Computed values

[HSE06] FeTaO4 (F222): theoretical band gap = 3.5 eV
[HSE06] NiAlH6 (nickel aluminum hydride) (No. 148): theoretical band gap = 0.0 eV
[r2SCAN+SOC] Hf2GaN (hafnium gallium nitride) (No. 194): theoretical band gap = 0.0 eV
[HSE03] Lu3GaC (Pm-3m): theoretical band gap = 0.0 eV
[HSE06] PdNiSi2 (palladium nickel silicide) (No. 123), on the lattice of PdNiGa2: theoretical band gap = 0.0 eV
[HSE06+D3(BJ)] ZrSnPtS6 (zirconium tin platinum sulfide) (No. 156), +0.75% shear strain between [1-100] and [0001]: theoretical band gap = 1.0 eV
[PBEsol] NaBaHgBi intermetallic (No. 216): theoretical band gap = 0.7 eV
[PBEsol] Ca4AuCu intermetallic (No. 97), +2% biaxial strain in the (001) plane: theoretical band gap = 0.0 eV